crystal  space group  case  functional  remark  result
the aqueous cleavage of the Si-N bond of Si(NHSiH3)(NH2)2-NH2 (a cluster model of silicon nitride) by H3PO4 with H3O⁺  -  3 further explicit waters, etchant at 1 mol/L, its parts already together, an alternative to the lowest path found, associative path  PBE0-D3(BJ)/SMD//B3LYP-D4  this method missed its lab check; ωB97M-V's Si-N barriers are far below those from measured etch rates  ΔG‡(25 °C, largest rise from reactants or any earlier minimum) 41.3 kJ mol⁻¹
InAl7N8  Cm  substitutional Pt impurity at the In site (PtIn), atomically ordered alloy, each species in equilibrium with its pure elemental phase  hybrid DFT (HSE06)  a hybrid suits this metal reservoir poorly; not checked against measurements  formation energy E_f of the defect with charge -2 for a Fermi level at the top of the valence band 10.14 eV; formation energy E_f of the defect with charge -3 for a Fermi level at the top of the valence band 14.28 eV
added hydrogen atom in amorphous Ta50C25N25  -  ensemble average over cells  r²SCAN on a learned potential's geometries  a learned potential made the glass; too high, as those sites weren't relaxed in DFT  median relative energy of the remaining sites above the ground-state site 1.49 eV
a free-standing (111) film of 6 cation layers cut from monoclinic (P21/c) Hf0.5Zr0.5O2  -  Hf and Zr in alternate planes, bare, doped with 2 Y for Hf and 1 O vacancy per 49 Å² cell, dopants in the middle layers  r²SCAN+rVV10  not checked against measurements  mean Y ECoN 6.3; average Y bond length 2.264 Å; mean QTAIM charge of Y 2.23 e; nearest-neighbor Y–Y distance 3.57 Å; nearest oxygen vacancy–yttrium distance 1.98 Å; average change in bond vectors far from the dopants 0.06 Å
a-InGaO (In:Ga = 2:1)  -  O atom (bonded to 2 In and 2 Ga; 3.61 Å from the defect) at an O vacancy (charge 0; the missing O was bonded to 2 In and 2 Ga; nearest metals In at 1.8 Å, Ga at 1.8 Å, In at 2.1 Å, Ga at 2.3 Å and Ga at 3.7 Å)  DFT (r2SCAN)  such values missed their lab check; a learned potential made the glass; the sign means little, as η is near 1  nuclear quadrupole coupling constant C_Q of ¹⁷O 3.81 MHz; EFG tensor asymmetry 0.98
α-quartz SiO2  P3221  defect pair of a substitutional Ge impurity at the Si site and interstitial H (Ge(Si)–H(i)), most stable configuration of each charge state  DFT (r2SCAN)  not checked against measurements  lowest diagonal component of the elastic dipole tensor in its principal axes, for charge state -1 and a Fermi level at the valence band edge (positive if it swells the crystal) 4.8 eV; middle principal elastic dipole moment at charge -1, Fermi level at VBM (sign convention: positive expands the crystal) 7.4 eV; largest eigenvalue of the defect force-dipole tensor at charge -1, with the Fermi level at the valence band edge (positive when the defect expands the lattice) 13.0 eV
MoF6* dissociation to MoF5* + F* on O/Mo(321) with 10.8 O atoms/nm²  -  surface cell area 1.11 nm²  harmonic transition-state theory on RPBE//rev-vdW-DF2  the layer rearranges into a higher form than its reference, and a lower one may exist; may be too fast, as any rise to the separated fragments isn't counted; further bonds break past the saddle  log10 of the reactive uptake coefficient at 300 °C, excluding site blocking by the layer -4.7
gas-phase dissociative ionization e⁻ + RhCp(N2) → RhCp + N2⁺ + 2 e⁻  -  -  CCSD(T)//ωB97X-D3(BJ)  not checked against measurements; some of this molecule's thresholds have a large triples correction; a ground state's spin is unsure  E_th (thermochemical, 0 K) 16.40 eV
fluorinated monoclinic HfO2(001) surface with 7.6 bridging F atoms per nm²  -  Br atom (bonded to Hf of the surface) of reacted HBr (split into Br (on Hf) and H (on O)), areal coverage of 0.95 per square nanometer  r²SCAN on r²SCAN+rVV10 geometries  one of several forms of this termination; the surface is metastable, as it has a lower form; other products may be lower  net Bader charge of the bromine atom in the ground state -0.63 e; Bader atomic charge q(Br) in the core-hole final state, hole charge counted 0.11 e; core-hole-induced increase in the adsorbate's Bader electron count (overestimates CT) 0.26
Ti substituting for Sc at the coincidence interface of Al3Sc(111) with Ti-terminated TiN(111)  -  solute coverage 1 atom per 0.87 nm², 1:4 coincidence cell, 0° rotation, TiN strained -3.4% and -3.4%  DFT-PBEsol  not checked against measurements; an idealized interface, with no sites tried inside the TiN  E_seg at the most stable segregation site, relative to a substitutional site in bulk Al3Sc (negative if bound) -0.28 eV
O vacancy in amorphous In2O3 (in cells of 150 atoms)  -  -  HISS  a learned potential made the glass; not checked against measurements  site-to-site standard deviation of the minimum single-hop vacancy migration barrier, q = +2 0.40 eV
amorphous In-Zn oxide (In:Zn = 1:1)  -  Zn atom (neighbours O at 1.92, 1.94 and 1.95 Å; H at 1.65 Å; nearest metal In at 2.90 Å; 1.65 Å from the defect) at an O vacancy holding one H (charge +1; as H on metal; the missing O was bonded to 3 In and 1 Zn; nearest metals Zn at 1.8 Å, In at 2.2 Å, In at 2.3 Å, In at 2.8 Å and In at 2.9 Å)  HSE06 ΔSCF on r²SCAN geometries  not checked against measurements; a learned potential made the glass; without the cell's charged background, about 0.2 eV higher per unit of positive charge  core-electron binding energy shift ΔCEBE of Zn 2p from the Zn mean in the defect-free film 0.50 eV
Pd(111) (clean surface)  -  ordered monolayer of the phosphonic acid C4H11O3P (R-PO(OH)2 → RPO3H* + ½ H2, R = butyl), 4.36 molecules/nm², 2 per cell  rev-vdW-DF2  r2SCAN+rVV10's magnetism here may be an artefact  number of gauche dihedrals in the tail chains 0 per cell; ⟨N_bonds⟩ (molecule–surface) 2 per molecule; avg. bond length, adsorbate O to substrate Pd 2.15 Å
hexagonal BN  -  defect pair of a B-on-N antisite defect and a N-on-B antisite defect (BN–NB), at the measured lattice, charge +1, spin 1/2, about Cs symmetry, nucleus: B with 2 N at 1.38 to 1.41 Å and 1 B at 1.69 Å, 2.41 Å from the atom with the most spin  PBEsol on HSE06 geometries  -  a_iso(¹¹B) -5.28 MHz; axial part b of the boron-11 hyperfine tensor (where A∥ = a + 2b) -1.62 MHz; C_Q(¹¹B) 3.98 MHz; site spin magnetisation (Voronoi-cell integration) 0.027 electrons
the reaction Ni(tmeda)Cl2* + Al* → Ni(tmeda)Cl* + AlCl* on Al-terminated NiAl(100)  -  tmeda: tetramethylethylenediamine  rev-vdW-DF2  this method missed its lab check; the barrier may be too low, as DFT didn't follow the whole path; the barrier may be far too high, as the path may not begin at the reactant's lowest pose  activation barrier with respect to the separately adsorbed reactants 1.16 eV
aqueous cleavage of the Si-N bond of Si(NH2)2(OH)-NH2 (a cluster model of silicon nitride) by the HO2⁻ anion with its O-O bond intact  -  3 additional explicit water molecules, 1 M etchant, associative mechanism  PBE0-D3(BJ)/SMD//B3LYP-D4  this method missed its lab check  Gibbs free energy of the third intermediate (adduct) relative to the separated reactants at 25 °C -0.8 kJ mol⁻¹; ΔG_TS4 relative to the sum of the isolated reactants (Si-N scission, T = 25 °C) 5.5 kJ mol⁻¹; Gibbs energy ΔG of the post-reactive complex relative to the reactants at infinite separation (25 °C) -31.9 kJ mol⁻¹
HfZrO4  Cmmm  substitutional Ag impurity at the Zr site (AgZr)  r²SCAN with HSE06 band edges  less sure for a partly filled d or f shell; the host's gap may be too narrow  charge-state transition level (-/2-) referenced to the VBM 2.02 eV; charge-state transition level (-/2-) under the CBM 3.28 eV; charge-state transition level (2-/3-) referenced to the VBM 2.69 eV; charge-state transition level (2-/3-) under the CBM 2.60 eV
MgO(100) slab, bare before O was replaced by 2 Cl at 0.7 per nm²  -  recoil ejection of MgCl from the surface, single trajectory, E_recoil = 15.18 eV, MgCl with its bridging ligands kicked collectively along the outward normal, 4 Mg–O + 3 Cl–Mg bonds to the surface, Mg depth 2.45 Å below the top atom, cell area 1.41 nm², 0 K  r²SCAN molecular dynamics  -  force pulling the MgCl fragment back toward the surface at 7.74 fs 2.81 eV/Å; force pulling the MgCl fragment back toward the surface at 15.67 fs 4.03 eV/Å; force pulling the MgCl fragment back toward the surface at 23.95 fs 4.29 eV/Å; force pulling the MgCl fragment back toward the surface at 32.64 fs 4.03 eV/Å; force pulling the MgCl fragment back toward the surface at 43.32 fs 3.62 eV/Å; force pulling the MgCl fragment back toward the surface at 54.63 fs 3.22 eV/Å
S at the O site near the interface of a-Al2O3 on ML MoS2  -  6.6 Å into the amorphous Al2O3 from interface 1, at a site bonded to 3 Al, Fermi level at the VBM of monolayer MoS2, against orthorhombic S8 and O2 molecules  HSE06+D3(BJ)  one site in one model; includes a wider rearrangement of the stack; not checked against measurements  formation energy of the defect with charge q = +2 2.22 eV
ZnO (wurtzite), Ge content 2.08% of cation sites, compensating cation vacancies 2.08% of cation sites  -  σ = 0, single SQS configuration, Zn46GeO48  DFT-PBEsol  not checked against measurements  k_t² 6.9 %
GaAs  F-43m  Zn-on-Ga substitution at the As-core perfect 60° dislocation, Burgers vector 1/2⟨110⟩, line along ⟨110⟩, glide plane (111), core structure: glide set, with a 5/7 ring and a single period, one defect per 16.0 Å of line  DFT (r2SCAN)  this method missed its lab check in Si; includes the potential of a charged line, which depends on the cell  dislocation binding energy for a Fermi level 0.16 eV above the valence band maximum, positive if attractive 0.67 eV; dislocation binding energy for a Fermi level 0.72 eV above the valence band maximum, positive if attractive 0.26 eV
Y/Ta co-doped orthorhombic Pbcn HfO2 with 6.25% Y and 6.25% Ta on the cation sites  -  coherent with the (001) plane of the polar phase at 0% biaxial strain, in its own most stable orientation, one SQS supercell (Hf28Y2Ta2O64)  HSE06 on r²SCAN+rVV10 geometries  not checked against measurements  energy above the polar Pca2_1 film 3.6 meV per formula unit
TaC  Fm-3m  free-standing 0.43 nm diameter [111] nanowire, 10 atoms per repeat, as Ta5C5, 300 K, current along the wire  PBEsol on rescaled r²SCAN geometries  not checked against measurements; partly reconstructed from the ideal cut; very sensitive to the Fermi level; run without spin, though it may be magnetic  ballistic conductance G with a rigid -0.2 eV shift of the Fermi level 1.98 G₀; ballistic conductance G with a rigid -0.1 eV shift of the Fermi level 1.75 G₀; ballistic conductance G with a rigid +0.1 eV shift of the Fermi level 1.00 G₀; ballistic conductance G with a rigid +0.2 eV shift of the Fermi level 0.999 G₀
3C-SiC  -  substitutional Cr impurity at the Si site (CrSi), 3C polytype, charge 0, spin 1, about Td symmetry, nucleus: Si with 4 C at 1.88 to 1.89 Å, 3.09 Å from the atom with the most spin, mean of 12 alike  hybrid DFT (HSE06)  -  site spin magnetisation (Voronoi-cell integration) 0.008 electrons; s-orbital spin population in the atom's PAW sphere 0.003 electrons; integrated p spin density inside the atomic PAW sphere 0.005 electrons; d contribution to the site's PAW-sphere spin magnetisation -0.001 electrons
interstitial O near the interface of amorphous HfO2 on amorphous InGaZn4O7  -  5.1 Å into the amorphous InGaZn4O7 from interface 2, bonded to 2 Ga + 2 Zn at charge 0, bonded to 2 Ga + 2 Zn at charge -2  hybrid DFT (HSE06)  one site in one model; the defect moves or rebonds away from this site  net spin moment of the cell at charge 0 0.00 μ_B; shortest bond length of the O atom, to Ga, charge state 0 1.915 Å; intrinsic atomic orbital charge, O atom, q = 0 -0.98 e
bare AlN (10-10) substrate  -  surface N atom (bonded to 3 Al, and to Zr of the adsorbate; 0.2 Å above the adsorbate-free surface's top heavy atom) beside reacted ZrCp(NMe2)3 (split into C9H17N2Zr (on Al and N) and C2H6N (on Al)), areal coverage of 0.59 per square nanometer  r²SCAN+rVV10  other products may be lower  shortest N–Al bond 1.88 Å; largest bonded N–Al distance 1.96 Å; surface–adsorbate N–Zr bond length 2.30 Å
Si(111), with one H on each top Si atom  -  etch step Cl2(g) → Cl (on a further Si) + Cl (on a further Si), with the surface's Si-Si and Si-Si parted, and Si-H formed (the first reaction of Cl2 near the Ge-Si back bond of (*Si)GeCl3), 1.15 nm² cell  r²SCAN+rVV10  -  Cl-Cl distance at the transition state, a bond that the reaction breaks 2.45 Å; lower bound for the TS imaginary mode (magnitude) 297 cm⁻¹
gas-phase reaction Si(CH3)3(OCH3) + SiCl(OSiH3)3 → SiCl(CH3)3 + Si(OCH3)(OSiH3)3  -  second reactant: a molecular model of a chloride; surface modeled: silica  ωB97X-D3(BJ)  -  change in entropy from reactants to products at 298 K and 1 bar -5.0 J/(mol K); ΔZPE of reaction 1.4 kJ mol⁻¹
gas-phase abstraction reaction of Ti(CH3)Cl3 with SiH3 to give Ti(CH3)Cl2 and SiH3Cl  -  -  transition-state theory with Eckart tunneling on ωB97M-V//ωB97X-D3(BJ)  not checked against measurements; overstated, as the saddle lies below the reactants  log10 rate constant (cm3 molecule-1 s-1, 100 °C, high-P limit) -13.3; log10 rate constant (cm3 molecule-1 s-1, 200 °C, high-P limit) -13.4; log10 rate constant (cm3 molecule-1 s-1, 300 °C, high-P limit) -13.4; log10 rate constant (cm3 molecule-1 s-1, 400 °C, high-P limit) -13.4
corundum (Al2O3)  -  defect pair of a substitutional Hf impurity at the Al site and an O vacancy (HfAl–VO), charge -1, spin 1, about C1 symmetry, nucleus: O with 4 Al at 1.85 to 2.08 Å, 3.24 Å from the atom with the most spin  r²SCAN on HSE06 geometries  the ground state is unsure  eQV_zz/h at the ¹⁷O nucleus 2.17 MHz; site spin magnetisation (Voronoi-cell integration) 0.056 electrons
reaction Rh(MeCp)(chd)* → Rh(chd)* + (MeCp)* on Rh(211) precovered with 7.9 O per nm²  -  1.78 nm² cell, chd: 1,3-cyclohexadiene  RPBE//rev-vdW-DF2  the layer rearranges into a higher form than its reference, and a lower one may exist  transition-state energy referenced to the vapour-phase reactant 1.99 eV
cristobalite-like GeSe2  I-42d  substitutional Sn impurity at the Se site (SnSe)  DD-RSH-CAM  a charge may not be stable; a further charge may be stable  maximum stable charge state 4 e